According to DFT-PBEsol, CdZn3S2O2 (Amm2) has a cell volume per atom of 17.0 Å³/atom.
According to DFT-PBE, the (010) surface of Nb2AsP (Imm2) (5.1 Å film) (remark: doubtful: it includes the strain energy of another functional's geometry) has an E_surf of 2.55 J/m2.
At the DFT-PBE level, Sr3ZrNb2O9 (P-3m1) shows a cell volume per atom of 13.8 Å³/atom.
According to DFT (LDA), lanthanum substituting for barium in KBa4Sb3O (Fmmm) (substitution level 1/16) (remark: doubtful: it includes the strain energy of another functional's geometry) has an energy of substitution of 0.08 eV.
According to AM05, CuGaSTe (R3m) (remark: doubtful: it includes the strain energy of another functional's geometry) has a ΔE_f of -0.29 eV atom⁻¹.
According to DFT (r2SCAN), Ga2AlAs3 (P3m1) has a ΔE_f of -0.51 eV atom⁻¹.
At the PET-OMAD-S (machine-learned potential) level, magnesium substituting for titanium in ZrTiC2 (R-3m) (substitution level 1/7) shows an energy of substitution of 4.33 eV.
At the PBE+D3(BJ) level, the (010) surface of Ga2Al3Sb5 (Cm) (6.6 Å film) shows an E_vac − E_CBM of 4.75 eV.
At the DFT-PBE level, HfZrGe2O8 (I-4) shows a lattice parameter a of 4.901 Å and a c-axis length of 10.64 Å.
At the EAM (force field) level, NiAgCu2 (I-4m2) shows a cell volume per atom of 13.3 Å³/atom.
According to DFT-PBE, phosphorus substituting for selenium (6-fold site) in BaTiSe2H2 (Pmm2) (substitution level 1/8) has a calculated width of the largest electronic gap close to E_F of 0.348 eV and a calculated gap between the highest occupied and lowest unoccupied levels of 0.000 eV.
At the hybrid DFT (HSE06) level, indium substituting for magnesium in rutile-type magnesium hydride (substitution level 1/16) (remark: doubtful: the moment doesn't fit the electron count, so bands are partly filled on this k-mesh) shows a calculated width of the largest electronic gap close to E_F of 3.306 eV, a calculated gap between the highest occupied and lowest unoccupied levels of 0.000 eV, a total spin magnetic moment of the cell of 0.503 μ_B and a maximum site-projected spin moment of 0.166 μ_B.
At the PBE+D3(BJ) level, a sheet of W4MoS10 (Cm) (1 layer) shows an E_vac − E_VBM of 5.73 eV.
At the DFT-PBEsol level, Ga2AlAs2Sb (P3m1) shows a cell volume per atom of 24.7 Å³/atom.
According to DFT-PBEsol, Y2Sc2Si3 (P-6m2) has a cell volume per atom of 24.6 Å³/atom.
According to LDA (VWN), ZrSnTe (100) (P4/nmm) (thickness t = 10.3 Å) has a calculated energy band gap of 0.00 eV.